Simulation summary

Formula, Space group, Case, Theory, Remark, Result
(11-20) rhombohedral Ni-Cu-Al compound Ni2CuAl2 surface, R3m, 8.0 Å slab, HSE03, -, electron work function 4.33 eV
(010) orthorhombic potassium sodium phosphide KNa2P surface, Pmmn, 9.6 Å slab, HSE12, -, conduction band minimum below the vacuum level 1.83 eV
trigonal rubidium potassium niobium oxide Rb2KNb3O9, P3m1, -, DFT-r2SCAN, -, heat of formation -2.73 eV atom⁻¹
In2Al3As3Sb2, Imm2, "Te substituting for Sb (next to 4 Al), 1 in 10", DFT-HSE06, -, theoretical largest eigenvalue gap in the neighborhood of the Fermi level 0.883 eV; theoretical energy of the lowest unoccupied state relative to the highest occupied state 0.000 eV
pyrochlore Ca2Sb2O7, -, "Ge dopant on a Sb site, site fraction 1/8", DFT-PBEsol, -, net spin magnetic moment per cell 1 Bohr magnetons; largest atomic spin magnetic moment 0.229 Bohr magnetons
(001) orthorhombic Co-Ni compound CoNi surface, Pnma, 9.9 Å slab, HSE03, doubtful, electron work function 4.31 eV
monoclinic zirconium sulfide Zr5S8, C2/m, "neutral Zr monovacancy (site 3 of 3), cell size N_atoms = 26", OFR2, -, mean density of states in a window of roughly ±0.4 eV centred on EF 0.338 states/eV per atom
hexagonal Ce-Co-Sn compound Ce6CoSn2, P-62m, -, optB88-vdW, doubtful, near-EF spin polarization 10.14 %; largest atomic spin magnetic moment 0.229 Bohr magnetons
rhombohedral rubidium silver arsenide Rb3Ag3As2, R-3m, -, DFT-HSE06, -, heat of formation -0.41 eV atom⁻¹
rhombohedral sodium uranium iodide Na2UI6, R-3, -, r2SCAN+SOC, -, magnetic moment per atom 0.21 μB/atom
infinite-layer CaCuO2, -, "neutral Li interstitial defect, 32-atom supercell, referenced to the pure elements", SevenNet-0 (machine-learned potential), -, defect formation enthalpy ΔHf 0.06 eV
tetragonal Rh-Ni-Ga compound Rh2NiGa3, P4/mmm, "Al dopant on a Ga site (14-fold site), site fraction 1/12", OFR2, doubtful: it includes the strain energy of another functional's geometry, substitution energy -0.71 eV
Ti4CrCN4, C2/m, -, DFT-r2SCAN, not the ground state, mean density of states in a window of roughly ±0.4 eV centred on EF 0.375 states/eV per atom; near-EF spin polarization 8.06 %; largest atomic spin magnetic moment 2.509 Bohr magnetons
monoclinic barium germanide BaGe6, P2_1/m, "Sr dopant on a Ba site, site fraction 1/4", DFT-r2SCAN, -, substitution energy 0.37 eV
(110) cubic magnesium ruthenium iridium germanide MgRuIrGe surface, F-43m, 4.3 Å slab, DFT-r2SCAN, -, specific surface energy 1.72 J/m²
tetragonal Pt-Pd-Zn compound PtPd9Zn2, P4/mmm, "Ni dopant on a Pd site (site 1 of 4), site fraction 1/36", DFT-r2SCAN, -, unit-cell edge length a 3.878 Å; unit-cell edge length c 11.65 Å; average nearest-neighbor distance at the 12-coordinate dopant site 2.728 Å; atomic volume change ΔΩ/Ω0 -0.374 %